amorphous HfO2 with 6.7 OH per nm², reaction [C5H7O2]* + MoCl5 → Cl* + [C5H7O2]MoCl4* at a full inhibitor layer of acetylacetone (enol) (bound by Hacac + OH* → C5H7O2* + H2O; 3.3 per nm²), 1.19 nm² cell, gas at 10 Pa by transition-state theory on rev-vdW-DF2//r²SCAN+rVV10 (remark: not checked against measurements; an electron may have moved between the precursor and the surface; one patch of a glass that a learned potential made; the adsorbed precursor is ionized, so this holds only at about one per cell; with estimated vibrations) -> log10 k_fwd (k_fwd in s⁻¹, adsorbed reactant) at 400 °C -1.0
clean (111) facet of Cu, reaction HfCp(OMe)3 → Hf(OMe)3* + C5H5* (HfCp(OMe)3 = (cyclopentadienyl)trimethoxohafnium) at a full inhibitor layer of aniline (bound by aniline → C6H6N* + ½ H2; 5.4 per nm²), less one molecule per cell,, in-plane cell area 1.48 nm², pressure of the gas 10 Pa by transition-state theory on rev-vdW-DF2//r²SCAN+rVV10 (remark: not checked against measurements; from a constrained structure, not a true saddle; the product can fall back, so it assumes a further step that takes 1 s; the top may be a constrained point on the way into the layer; with estimated vibrations) -> common logarithm of the net per-site reaction rate in s⁻¹ at 150 °C, competition from other reactions ignored -23.7, common logarithm of the net per-site reaction rate in s⁻¹ at 250 °C, competition from other reactions ignored -21.8, common logarithm of the net per-site reaction rate in s⁻¹ at 350 °C, competition from other reactions ignored -20.4
bare W(110), HfCl4 adsorbed on a full inhibitor layer of benzoic acid (bound by PhCOOH → C7H5O2* + ½ H2; 2.0 per nm²), 1.48 nm² cell by r²SCAN+rVV10 (remark: not checked against measurements; the inhibitors move aside, over an unknown barrier) -> molecular adsorption energy (negative if bound) -0.83 eV
bare TiN(100) surface, bis(ethylcyclopentadienyl)ruthenium adsorbed on a full inhibitor layer of pentanenitrile (bound by BuCN → C5H8N* + ½ H2; 2.8 per nm²), less one molecule per cell,, 1.78 nm² periodic slab model by optB88-vdW//r²SCAN+rVV10 (remark: not checked against measurements; its electronic state is in doubt) -> molecular adsorption energy (negative if bound) -1.61 eV
OH-terminated amorphous SiO2 (4.1 OH nm⁻²), reaction Mo(MeCp)(CO)2(NO) → Mo(MeCp)(CO)(NO)* + CO (Mo(MeCp)(CO)2(NO) = dicarbonyl(methylcyclopentadienyl)(nitrosyl)molybdenum) at a full inhibitor layer of bis(dimethylamino)dimethylsilane (bound by SiMe2(NMe2)2 + H* → SiC4H12N* + C2H7N; 2.1 per nm²), less one molecule per cell,, in-plane cell area 1.45 nm², pressure of the gas 10 Pa by transition-state theory on optB88-vdW//r²SCAN+rVV10 (remark: not checked against measurements; one patch of a glass that a learned potential made; the reference layer relaxed to a lower form; the slab has a lower form; with estimated vibrations) -> common logarithm of the net per-site reaction rate in s⁻¹ at 150 °C, competition from other reactions ignored -14.9, common logarithm of the net per-site reaction rate in s⁻¹ at 250 °C, competition from other reactions ignored -12.5, common logarithm of the net per-site reaction rate in s⁻¹ at 350 °C, competition from other reactions ignored -10.8
clean (0001) facet of Ru, reaction CoCp2 → C10H9Co* + H* (by C-H scission; CoCp2 = bis(cyclopentadienyl)cobalt) at a full inhibitor layer of butanethiol (bound by BuSH → C4H9S* + ½ H2; 5.7 per nm²), less one molecule per cell,, 1.57 nm² periodic slab model by r²SCAN+rVV10 (remark: the inhibitors move aside, over an unknown barrier) -> interatomic distance between the reacting carbon and hydrogen atoms at the transition state 1.54 Å, interatomic distance between the reacting hydrogen and ruthenium atoms at the transition state 1.67 Å, interatomic distance between the reacting carbon and ruthenium atoms at the transition state 2.04 Å